Relaxed structures from a DFT study of interstitial H near the interface of amorphous HfO2 on monolayer WS2

They can include metastable forms and reference structures, such as a clean host or a free molecule. Learned potentials proposed many of the starting structures, and made any amorphous part.

A periodic cell (H17Hf92O192S64W32, charge -1), relaxed in HSE06+D3(BJ):
397
Lattice="12.6809 10.9819 0 -12.6808 10.9819 0 0 0 19.6542" pbc="T T T"
S 1.297 1.285 1.548
S -3.448 4.021 1.53
S -0.273 4.024 1.54
S -5.053 6.775 1.518
S -1.861 6.766 1.511
S 1.309 6.77 1.531
S 7.623 6.777 1.52
S -9.793 9.533 1.537
S -6.641 9.526 1.548
S -3.453 9.534 1.538
S -0.267 9.522 1.502
S 2.877 9.519 1.527
S 9.22 9.538 1.549
S -8.231 12.27 1.546
S -5.057 12.265 1.522
S -1.863 12.266 1.548
S 1.295 12.259 1.539
S 4.45 12.262 1.54
S 7.625 12.265 1.524
S -6.648 15.011 1.53
S -3.451 15.002 1.526
S -0.278 15.002 1.53
S 6.037 15.008 1.526
S -1.869 17.75 1.509
S 1.303 17.755 1.527
S -0.275 20.514 1.515
S 2.871 4.028 1.567
S 4.439 6.782 1.561
S 6.035 9.523 1.552
S 10.816 12.272 1.555
S 2.872 15.003 1.554
S 4.445 17.768 1.554
W -0.283 0.36 3.094
W -1.867 3.126 3.095
W 1.294 3.108 3.114
W -6.633 5.861 3.076
W -3.464 5.863 3.062
W -0.277 5.861 3.081
W 2.874 5.859 3.113
W 6.047 5.861 3.081
W -8.219 8.611 3.099
W -5.054 8.6 3.074
W -1.852 8.601 3.054
W 1.296 8.597 3.071
W 4.456 8.61 3.102
W 7.623 8.599 3.079
W -0.284 11.334 3.09
W 2.871 11.346 3.096
W -9.807 11.353 3.104
W -6.638 11.354 3.089
W -3.471 11.36 3.078
W 6.042 11.353 3.09
W 9.21 11.363 3.085
W -8.217 14.096 3.101
W -5.051 14.099 3.067
W -1.868 14.105 3.088
W 1.293 14.088 3.102
W 4.463 14.093 3.092
W 7.63 14.1 3.068
W -3.466 16.844 3.06
W -0.284 16.84 3.071
W 2.876 16.839 3.094
W -1.857 19.581 3.057
W 1.3 19.585 3.073
S -3.469 4.043 4.625
S -0.289 4.049 4.645
S -5.043 6.775 4.619
S -1.882 6.776 4.604
S 1.292 6.781 4.648
S 4.474 6.776 4.646
S 7.639 6.773 4.622
S -9.809 9.512 4.644
S -6.624 9.52 4.645
S -3.451 9.498 4.588
S -0.281 9.498 4.616
S 2.867 9.513 4.644
S 6.052 9.521 4.648
S 9.227 9.499 4.593
S 1.282 12.25 4.642
S -5.054 12.277 4.63
S -1.887 12.265 4.63
S 4.46 12.264 4.645
S 7.623 12.279 4.633
S 10.793 12.269 4.636
S -6.62 15.016 4.631
S -3.467 15.022 4.621
S -0.288 15.027 4.636
S 2.886 15.01 4.649
S 6.056 15.016 4.626
S -1.884 17.752 4.603
S 1.294 17.757 4.633
S 4.471 17.753 4.638
S -0.281 20.481 4.614
S 1.281 1.269 4.652
S 2.888 4.028 4.663
S -8.216 12.265 4.651
H -3.651 10.102 6.689
H 9.032 10.107 6.692
H -1.422 7.444 6.977
H -1.426 18.419 6.976
H -3.677 3.411 7.161
O -10.209 13.029 7.242
O 2.469 13.014 7.246
H -3.677 14.392 7.154
O -0.79 10.656 7.29
O 11.884 10.664 7.274
O -0.633 2.576 7.357
O -0.556 7.523 7.386
O -3.538 10.778 7.36
O 9.141 10.784 7.363
O -0.635 13.554 7.356
O -0.555 18.505 7.37
H 6.285 5.446 7.465
H 6.287 16.424 7.471
O 1.581 4.776 7.635
O -5.968 6.306 7.58
O 6.712 6.309 7.574
Hf -1.963 12.171 7.557
Hf 10.713 12.181 7.56
O 1.588 15.75 7.634
O 3.619 6.636 7.655
O 3.62 17.611 7.665
O -8.387 9.81 7.836
O 4.29 9.807 7.848
O -7.365 14.884 7.817
O 5.316 14.878 7.821
O -3.75 13.806 7.921
O 8.934 13.801 7.923
O -10.787 9.791 7.971
O 1.894 9.783 7.993
Hf 3.582 4.749 8.303
Hf -9.6 11.515 8.332
Hf 3.078 11.508 8.347
O -7.524 12.091 8.27
O 5.156 12.087 8.282
Hf 3.584 15.723 8.312
Hf 1.034 2.871 8.357
O -1.686 5.005 8.363
Hf -0.037 9.289 8.444
Hf 1.031 13.841 8.359
O -1.686 15.998 8.353
Hf -0.041 20.278 8.419
O -5.135 8.992 8.499
O 7.546 8.992 8.503
Hf 0.087 5.833 8.588
Hf -9.443 8.24 8.646
Hf 0.092 16.812 8.581
Hf 3.239 8.233 8.661
Hf -6.105 13.592 8.677
Hf 6.575 13.586 8.683
Hf -6.718 10.231 8.86
Hf 5.96 10.226 8.871
O 1.28 7.522 9.084
O 1.276 18.516 9.07
O 1.049 1.134 9.319
Hf -5.49 7.065 9.283
Hf 7.19 7.062 9.28
O -5.198 11.672 9.258
O 7.485 11.668 9.267
O 1.048 12.107 9.331
O -1.992 8.853 9.434
Hf -3.596 10.066 9.422
Hf 9.088 10.065 9.421
O -1.986 19.833 9.419
O -3.59 6.436 9.459
O -2.231 11.707 9.454
O 10.455 11.708 9.456
O -3.589 17.421 9.452
O 2.955 3.234 9.606
Hf -3.08 4.411 9.635
O -7.397 8.098 9.587
O 5.283 8.093 9.591
O 2.954 14.2 9.608
O -5.207 15.379 9.582
Hf -3.08 15.395 9.624
O 7.476 15.372 9.586
O 0.565 4.272 9.919
O 0.549 15.25 9.899
O 3.69 5.57 10.184
O 3.712 16.525 10.197
O -9.517 11.172 10.335
O 0.444 9.699 10.396
O 3.163 11.16 10.351
O 0.439 20.707 10.369
O -0.505 6.556 10.463
O -6.739 13.536 10.54
O 5.945 13.531 10.549
O -0.487 17.539 10.464
O -1.578 3.203 10.609
O -1.585 14.185 10.603
O 3.047 8.291 10.786
O -6.894 10.578 10.793
O 5.784 10.575 10.8
O 3.048 19.276 10.765
O 8.447 8.549 10.867
O -4.246 8.552 10.869
Hf -2.476 7.361 10.962
O -4.136 13.635 11.036
O 8.551 13.634 11.043
Hf -2.468 18.34 10.953
O -6.2 6.228 11.099
O 6.484 6.231 11.096
Hf 0.879 7.925 11.215
Hf -11.508 11.527 11.212
Hf 1.173 11.502 11.226
Hf 0.872 18.944 11.191
Hf -8.073 6.99 11.314
Hf 4.609 6.985 11.325
O -3.82 10.94 11.325
O 8.871 10.937 11.329
Hf -2.383 12.559 11.339
Hf 10.302 12.557 11.342
O -2.427 5.352 11.402
Hf -5.587 12.065 11.447
O -2.422 16.335 11.389
Hf 2.924 4.032 11.477
Hf 7.093 12.055 11.451
Hf 2.963 14.97 11.487
Hf 6.848 15.149 11.584
Hf -5.844 15.155 11.577
Hf -0.482 15.664 11.649
Hf -0.489 4.686 11.66
Hf -8.639 10.21 11.877
Hf 4.035 10.208 11.902
O 1.495 5.47 11.99
O 1.523 16.392 11.982
O 1.79 2.326 12.115
O 1.807 13.285 12.125
O -1.041 19.257 12.137
O -0.636 0.779 12.214
O -1.046 8.254 12.152
O -0.64 11.764 12.213
O 4.875 4.275 12.296
O 4.898 15.226 12.321
O -7.465 8.612 12.503
O 5.233 8.613 12.498
O -10.603 10.253 12.501
O 2.085 10.261 12.536
Hf -4.411 9.32 12.782
Hf 8.281 9.315 12.779
O -3.407 7.42 13.006
O 4.582 11.653 13.047
O -4.486 15.683 13.05
O -3.387 18.396 13.001
O 1.527 18.876 13.04
O -4.482 4.699 13.056
O 1.51 7.909 13.072
O -8.119 11.637 13.051
O -5.82 13.441 13.055
O 6.883 13.432 13.065
O 3.764 6.57 13.167
O -5.539 10.899 13.2
O 7.151 10.889 13.2
O 3.772 17.534 13.156
O -2.865 12.705 13.313
O 9.83 12.699 13.323
O -0.359 3.62 13.395
O -0.359 14.584 13.381
O 9.972 9.848 13.541
O -2.711 9.861 13.516
O 2.783 4.056 13.699
O -0.476 6.199 13.734
O 2.802 15.018 13.709
O -0.473 17.152 13.661
Hf 1.805 17.067 13.998
Hf 1.786 6.124 14.059
Hf -1.632 7.978 14.082
Hf -1.609 18.944 14.071
Hf 1.33 2.633 14.166
O -6.647 5.975 14.212
O 6.04 5.976 14.206
Hf -1.482 11.371 14.156
Hf 11.202 11.363 14.159
Hf 1.34 13.59 14.169
Hf 5.044 7.771 14.345
Hf -4.13 14.032 14.297
Hf 8.569 14.031 14.306
Hf -4.616 6.311 14.415
Hf -7.637 7.766 14.354
O -5.496 8.336 14.399
O 7.213 8.338 14.393
Hf -4.607 17.293 14.412
Hf 1.625 20.447 14.396
Hf 4.645 4.5 14.458
Hf 1.615 9.441 14.451
Hf -6.771 11.907 14.466
Hf 5.929 11.914 14.464
Hf 4.655 15.474 14.472
O -0.435 9.607 14.578
O -0.41 20.585 14.553
O -10.965 11.541 14.68
O 1.703 11.535 14.707
O -9.102 9.119 14.848
O 3.6 9.145 14.84
O -7.887 13.515 15.146
O -2.659 17.188 15.142
O -2.673 6.224 15.155
O 4.808 13.509 15.167
Hf -1.092 15.787 15.182
Hf -1.101 4.843 15.252
O 0.962 15.561 15.337
O -0.223 1.781 15.366
O 0.951 4.584 15.366
O 1.4 7.558 15.446
O -0.231 12.784 15.357
O 1.38 18.534 15.382
O -2.467 3.315 15.484
O -4.849 4.554 15.53
O 3.464 5.844 15.495
O -2.482 14.296 15.466
O -4.845 15.551 15.531
O 3.456 16.838 15.492
O -5.158 12.825 15.552
O 7.555 12.803 15.556
O -6.963 10.337 15.684
O 5.753 10.35 15.687
O 10.206 11.545 15.83
O -2.494 11.571 15.81
O 9.968 8.734 15.896
O -2.836 8.751 15.871
O 2.278 2.614 16.126
O 2.278 13.59 16.131
O 5.311 7.855 16.348
O -7.413 7.842 16.381
O -0.673 17.543 16.428
O -4.842 6.941 16.477
O 7.884 6.972 16.491
O -0.725 6.562 16.555
Hf -5.579 8.929 16.612
Hf 7.105 8.936 16.584
O -7.377 15.505 16.621
O 5.3 15.52 16.618
O -11.012 9.688 16.651
O 1.678 9.696 16.664
Hf -11.374 11.723 16.728
Hf 1.297 11.715 16.749
Hf -8.762 9.531 16.859
Hf 3.927 9.521 16.863
Hf -1.445 13.097 17.047
Hf -1.429 2.106 17.06
Hf -2.561 7.168 17.135
Hf 4.246 13.447 17.126
Hf -8.432 13.464 17.115
Hf -2.482 18.116 17.126
O -0.827 4.087 17.209
O -4.61 10.594 17.163
O 8.113 10.55 17.197
O -0.832 15.089 17.167
Hf 1.249 4.004 17.33
Hf -5.469 5.089 17.347
Hf -2.45 10.221 17.348
O -9.322 11.534 17.313
O 3.359 11.541 17.333
Hf 1.242 14.981 17.308
Hf -5.472 16.097 17.343
Hf 0.854 18.725 17.253
Hf 0.807 7.787 17.415
Hf 10.286 10.204 17.368
O -0.618 11.147 17.405
O 12.093 11.125 17.427
Hf 3.806 5.997 17.471
Hf -4.929 12.594 17.521
Hf 7.772 12.562 17.524
Hf 3.817 16.984 17.466
O 3.177 7.909 17.768
O 3.085 18.912 17.815
O 1.668 5.933 17.871
O -1.243 8.553 17.931
O -6.869 12.581 17.949
O 5.828 12.583 17.943
O 1.652 16.921 17.865
O -1.034 19.453 17.95
O 0.578 2.218 18.034
O 0.562 13.22 18.034
O 3.267 3.991 18.084
O 3.265 14.997 18.066
O -3.878 8.541 18.235
O -7.018 9.5 18.156
O 5.693 9.471 18.153
O -2.938 12.314 18.199
O 9.77 12.285 18.212
O 7.846 14.442 18.159
O -4.868 14.471 18.176
O -3.492 16.667 18.244
O -3.531 5.699 18.27
O 9.021 8.538 18.281
O -7.001 6.103 18.541
O 5.685 6.132 18.531
H 5.877 10.342 18.523
H -6.84 10.389 18.488
H -3.134 15.874 18.646
H -3.148 4.92 18.676
H 5.833 6.948 19.013
H -6.833 6.879 19.08
H 1.063 8.427 19.215
H 8.92 8.424 19.227
H -4.008 8.481 19.182
